Computed values

MVS run on TaRh (101) (No. 123), 4.6 Å thin film finished: mean density of states in a window of roughly ±0.2 eV centred on EF = 1.188 states/eV per atom
r2SCAN run on Sc2Hf3N4 (10-10) (No. 164), 8.3 Å thin film finished: mean density of states in a window of roughly ±0.2 eV centred on EF = 0.443 states/eV per atom
r2SCAN+D3(BJ) run on Ca3Sn (0001) (No. 194), 5.6 Å thin film finished: mean density of states in a window of roughly ±0.2 eV centred on EF = 1.208 states/eV per atom
PBEsol run on Hf4CN (110) (No. 109), 5.3 Å thin film finished: mean density of states in a window of roughly ±0.2 eV centred on EF = 0.854 states/eV per atom
TASK run on SrZrPt2, film with its surfaces parallel to the (110) planes, ca. 10 Å thick, in the ordered crystal's own setting, outermost Sr sites occupied by La finished: mean density of states in a window of roughly ±0.2 eV centred on EF = 0.461 states/eV per atom
optPBE-vdW run on Hf2WSi2 (101) (No. 127), 13.0 Å thin film finished: mean density of states in a window of roughly ±0.2 eV centred on EF = 0.477 states/eV per atom
HSE06 run on BaPd2Ge (P63/mmc) finished: mean density of states in a window of roughly ±0.2 eV centred on EF = 0.541 states/eV per atom
HISS+SOC run on AuBi, film with its surfaces parallel to the (110) planes, approximately 10 Å thick, with Pd on the outermost Au sites finished: mean density of states in a window of roughly ±0.2 eV centred on EF = 0.449 states/eV per atom
HSE06 run on TiPt5, film with its surfaces parallel to the (100) planes, approximately 10 Å thick, with Cu on the outermost Pt sites finished: mean density of states in a window of roughly ±0.2 eV centred on EF = 0.428 states/eV per atom
r2SCAN+SOC run on HfZr5N5 (100) (No. 12), 4.8 Å thin film finished: mean density of states in a window of roughly ±0.2 eV centred on EF = 0.527 states/eV per atom
r2SCAN run on Hf2PdSi2 (C2/m), (100) surface, 17.9 Å film finished: mean density of states in a window of roughly ±0.2 eV centred on EF = 0.415 states/eV per atom
LDA run on Sc2BiO2 (I4/mmm), (101) surface, 7.0 Å film (remark: doubtful) finished: mean density of states in a window of roughly ±0.2 eV centred on EF = 0.220 states/eV per atom